compound, symmetry, case, method, remark, result, expt.
In4Ga2Te3Se3, P3m1, +2.4% biaxial strain in the (0001) plane, HSE06+D3, -, "calculated lowest direct bandgap 0.528 eV; E_strained − E_unstrained 8.566 meV atom⁻¹; average in-plane normal stress (+ tensile, − compressive) 1.789 GPa", -
LiBSe2, "I-42d, no. 122", -, HSE06 hybrid DFT, -, calculated lowest direct bandgap 2.838 eV; harmonic mean of the directional hole effective masses 0.373 m_0; median of the energy distribution of optical transitions 7.150 eV, -
NaSbSe2, "R-3m, no. 166", -, HSE06 hybrid DFT, -, calculated lowest direct bandgap 1.488 eV, "NaSbSe2 (Fm-3m): band gap 1.3 eV (298 K, approximate)"
Cd2Hg3ZnS6, "Cm, no. 8", P = 4 GPa, r²SCANh, -, calculated lowest direct bandgap 1.317 eV, -
Mg2GeSn3O6, Cm, -, r2SCAN meta-GGA, -, calculated lowest direct bandgap 1.966 eV, -
K4Cu2AsSb, Amm2, -2% uniaxial strain along [100], revTPSS, -, calculated lowest direct bandgap 1.281 eV, -
Ba5Bi2OTe, "P4/mmm, no. 123", -, GGA-PBEsol, -, calculated lowest direct bandgap 0.369 eV, -
diantimony tritelluride, "P-3m1, no. 164", +3% axial strain in the [1-100] direction, M05-2X, doubtful, calculated lowest direct bandgap 2.418 eV, -